ZrHfSe4 (space group P-4m2)
functional: PW91
calculated smallest valence-to-conduction band gap at the same k-point: 0.341 eV

MnNi3 (space group P-6m2)
functional: LDA
electronic density of states near the Fermi level (within about 0.2 eV): 1.656 states/eV per atom
average electron speed at the Fermi level: 2.237 10⁵ m/s
spin polarization around the Fermi energy: -19.16 %
largest on-site spin moment: 0.381 μ_B
measured: MnNi3 (Pm-3m): ordered moment = 3.18 μB (for Mn, ordered alloy, average Mn moment)

Ba2SrTi3O9 (space group P3m1), ε_[1-100] = +2%, uniaxial
functional: MACE-MPA-0+D3(BJ) (machine-learned potential)
total energy per atom referenced to zero strain: 2.563 meV atom⁻¹
σ (uniaxial, tension positive): 2.884 GPa

Si3CGe2 (space group Imm2), +1.5% biaxial strain parallel to (001)
functional: rSCAN
electronic density of states near the Fermi level (within about 0.2 eV): 0.067 states/eV per atom